{"formula": "clean β-Si3N4(0001) surface", "case": "surface N atom (bonded to 3 Si, and to Si of the adsorbate; 1.5 Å below the adsorbate-free surface's top heavy atom) beside reacted Si2Cl6 (split into Cl4Si2 (on N and Si) and 2 × Cl (on Si)), adsorption density 0.67 nm⁻²", "xc": "r2SCAN+rVV10", "remark": "the surface is metastable, as it has a lower form; other products may be lower", "shortest bond length N-Si [Å]": 1.80, "longest bond length N-Si [Å]": 1.82, "bond length N-Si (to the adsorbate) [Å]": 1.94}